{"formula": "tetragonal In4 Ni1 Pd1", "sg": "P4/mmm", "xc": "SCAN+rVV10", "energy of mixing from PdIn2 and NiIn2 in the Fm-3m structure [meV/atom]": 2.051}